Formula & System & Method & Bond length from Ni to the ligand's sulfuryl O [Å] & Bond length from Ni to hydroxide [Å] & Shortest bond length from Ni to water [Å] & Longest bond length from Ni to water [Å] \\
\hline
aqueous [Ni(SO4)(OH)(H2O)4]⁻ & octahedral, triplet, ligand bound by 1 sulfuryl O; ligand, in any protonation state: sulfate & B3LYP-D4/C-PCM with no outer waters & 2.083 & 1.998 & 2.111 & 2.177 \\